Computed values

A Zn-site vacancy (V_Zn) in Ti2Ir2ZnSn2 (I-42d) was studied in the study of a defect (r2SCAN, against HSE06's band edges), where its ΔE_f of the defect at midgap under optimal growth conditions for its formation equals -0.37 eV.